DFT results

## trigonal TlCdRhCl6 [P312], ε_biax = -1% in the (10-10) plane
PBEsol results
remark: without LO-TO splitting
maximum zone-center phonon frequency (no LO-TO splitting): 323 1/cm

## cubic ScZrRuPt [F-43m], ε_biax = +1% in the (001) plane
r2SCAN results
average DOS within approximately ±0.2 eV of the Fermi level: 0.646 states/eV per atom
mean Fermi velocity ⟨vF⟩: 4.820 10⁵ m/s
mean biaxial stress (tension positive): -0.311 GPa

## Ca4Au4As3P [Cm]
r2SCAN results
remark: doubtful
bulk modulus B: 71 GPa

## hexagonal MoPd3 [P6_3/mmc]
PBEsol results
atomic volume: 14.6 Å3/atom